DFT results

- BeCuGaSe3 [Cm], Cm configuration, 57% heteroatomic pairs: optB86b-vdW (remark: doubtful: it includes the strain energy of another functional's geometry) E − E(Cm order, 71% unlike pairs) 30.85 meV per atom
- CuZnGaSe3 [Cc]: HSE06 (remark: doubtful: it includes the strain energy of another functional's geometry) E − E(Cm order, 71% unlike pairs) -1.884 meV per atom